[ωB97X-D3(BJ)] SiH3I + AlH3 → SiH4 + AlH2I (gas-phase ligand exchange): bond length r(Si–I) (reactant 1, reacting bond) = 2.42 Å, Si-I Mayer BO (reacting bond, reactant 1) = 1.14, Si partial charge in the first reactant (Hirshfeld scheme) = 0.28 e, d(Al–H) of the reacting bond in the second reactant = 1.59 Å, Mayer bond order of the reacting Al-H bond in the second reactant = 0.95, Hirshfeld charge of the aluminum atom in the second reactant = 0.49 e